Q: What does vdW-DF3-opt2 give for the (001) surface of Mg6Pt5Ag (space group P2/m) (20.5 Å film)?
A: The work function φ is 4.46 eV.

Q: What does GGA-PBEsol give for Pb_S^{0} (next to 6 Pb) in BaPb2S3 (space group P-3m1, trigonal) (vs. pure elements, 24 atoms/cell)?
A: The E_form is 3.44 eV.

Q: What does HSE give for a neutral Ge vacancy in Sr5Ge2Sb (space group Fmmm) (32-atom cell, from the pure elements) (remark: doubtful: it includes the strain energy of another functional's geometry)?
A: The E_form is 2.50 eV.

Q: What does DFT-LDA give for the (100) surface plane of AuCu2In4 (space group C2/m, monoclinic) (7.1 Å slab)?
A: The D(E) averaged from about 0.2 eV below to about 0.2 eV above E_F is 0.336 states/eV per atom.

Task: estimate the SevenNet-l3i5 (machine-learned potential) result for the (100) surface of V2Al3 (space group P4/m) (9.0 Å film).
Answer: surface energy 2.13 J/m^2

Q: What does GGA-PBEsol give for PdNi5Te4Se4 (space group Imm2, orthorhombic)?
A: The theoretical band gap E_g is 0.00 eV.

Task: estimate the optB86b-vdW result for v_Ti^{0} in TiTaNi2Si2 (space group Amm2, orthorhombic) (vs. pure elements, 24 atoms/cell) (remark: doubtful: it includes the strain energy of another functional's geometry).
Answer: E_form 2.80 eV

Q: What does r²SCAN give for Hf2ZrTiN2 (space group Amm2, orthorhombic)?
A: The V/N is 14.8 Å³/atom.

Task: estimate the r2SCAN+SOC result for Li_Zn in Cu6Zn (space group R-3, rhombohedral) (1 out of 4).
Answer: D(E) averaged from about 0.4 eV below to about 0.4 eV above E_F 0.291 states/eV per atom

Task: estimate the vdW-DF2 result for a (100) thin film of Hf2IrSi2 (film thickness ~8 Å, plane indexed on the ordered lattice, Ru replacing the outermost Ir atoms).
Answer: work function φ 4.64 eV

Q: What does PBEsol+DMFT give for the (101) surface plane of FeCo2Al3 (space group P4/mmm, tetragonal) (5.4 Å slab)?
A: The theoretical band gap E_g is 0.00 eV.

Q: What does r²SCAN give for Ga_Pb (next to 3 S and 3 Te) in Pb7S2Te5 (space group P-1, triclinic) (1 out of 14) (remark: doubtful: the result may have an error that comes from the set-up or the analysis)?
A: The average distance from the dopant site to its 6 nearest neighbors is 2.945 Å.

Q: What does GGA-PBEsol give for v_Cu^{0} in Y3Cu2Ga9 (space group C2/m, monoclinic) (supercell size: 28 atoms)?
A: The average outward breathing displacement of the defect's nearest neighbours is -0.085 Å and the largest displacement of a host atom is 0.233 Å.

Task: estimate the vdW-DF3-opt1 result for Va_B^{0} in NbVB (space group I4/mmm, tetragonal) (supercell size: 30 atoms).
Answer: D(E) averaged from about 0.4 eV below to about 0.4 eV above E_F 0.539 states/eV per atom

Task: estimate the HSEsol result for v_Ga^{0} (site 2 of 4) in Ga4N3As (space group Pmn2_1, orthorhombic) (supercell size: 32 atoms).
Answer: D(E) averaged from about 0.4 eV below to about 0.4 eV above E_F 0.200 states/eV per atom

Task: estimate the HSE result for the (001) surface plane of CeRuSn (space group C2/m, monoclinic) (14.4 Å slab).
Answer: theoretical band gap E_g 0.00 eV